crystal & symmetry & theory & result \\
\hline
potassium silver magnesium fluoride (K$_{24}$Ag$_{7}$MgF$_{48}$) & #2 & r2SCAN & shear modulus G 14 GPa; E-modulus 37 GPa \\
SbSe$_{2}$ & #12 & optB86b-vdW & cell volume per atom 27.0 Å^3/atom \\
hafnium zirconium carbide (Hf$_{3}$ZrC$_{2}$) & #166 & r2SCAN+rVV10 & formation enthalpy -0.78 eV per atom \\
AlZnAsS & #160 & r2SCAN+rVV10, without spin-orbit coupling, at 300 K & m*$_{DOS}$,e 0.20 m_0; hole density-of-states effective mass 1.29 m_0 \\